According to r2SCAN shifted to the HSE06 gap + spin-orbit coupling, LuFr3F6 in No. 87 has a long-wavelength refractive index of 1.52, an optical dielectric constant of 2.30, a refractive index at 589 nm of 1.53, a Δn(λ → ∞) of 0.001, a Δn at 589 nm of 0.001 and an Abbe coefficient of 86.